monoclinic HfO$_{2}$, pair made of a Sr-for-Hf substitution and interstitial Li, N↑ − N↓ equivalent to 0 μB at q = +1 and 1 μB at q = 0 / HSE06 hybrid DFT (remark: one charge is never the lowest (negative U); the carrier changes its orbital on the way; one vibration describes it poorly; the host also self-traps holes; from an extrapolated curve; such barriers missed their lab check, and real ones can be far lower) / Marcus capture barrier (hole capture at charge 0) 0.33 eV
GeAsSe (Pnna), interstitial Ru / DD-RSH-CAM (remark: the guest may have taken a host atom's site) / distance from the Ru atom to its nearest neighbour, Ge (charge -2) 2.31 Å
bare NiO(100), etch step CH2F2(g) → CH2F (on 1 Ni and 1 O) + F (on 1 Ni) (CH2F2 breaking its C-F bond), 1.38 nm² cell / HSE06-D3(BJ)//r²SCAN+rVV10 (remark: not checked against measurements; a lower path may exist; no Hubbard U) / activation barrier (from the adsorbed state) 2.62 eV / transition-state energy (relative to the separated reactants) 2.31 eV / reverse barrier 2.49 eV / overall barrier (largest rise from any state to a later one) 2.62 eV
single H substituting for one O in amorphous In–Ta oxide of composition In:Ta = 5:1, site-averaged value / HSE06 hybrid DFT (remark: a learned potential made the glass; not checked against measurements; the RPA puts such levels lower in energy; single trapped electrons weren't searched, and may be lower in hybrids; at some sites another trap is over 1 eV lower) / transition level below conduction band (+1/-1) -0.67 eV / transition level below conduction band (+1/-1, after any downhill hop at each charge) -0.81 eV